formula  method  linear dichroism of the O K edge [Mb]  depth of the O K edge's first peak under the conduction band by the Bethe-Salpeter equation [eV]
scheelite-type sodium periodate  BSE on r2SCAN  0.973  2.9